First-principles data

compound  symmetry  system  method  electron affinity [eV]
ZnCaSrAs2 (110)  Cmc21  film thickness 8.2 Å  HSE  1.94
IrAsTe  -  (010) film, about 12 Å thick, with S for the outermost Te  r²SCAN  4.65